Calculated properties

At the r²SCAN level, GeSe2 [I-42d] (at 8 GPa) shows a mean atomic volume of 22 Å3/atom.

According to r²SCAN, MgSnGeO5 [#15] has a mean atomic volume of 12 Å3/atom.

At the r²SCAN level, Ti3W3Al2C4 [#156] shows a mean atomic volume of 12 Å3/atom.

According to rVV10, Bi2Y2Te3S3 [#6] has a mean atomic volume of 31 Å3/atom.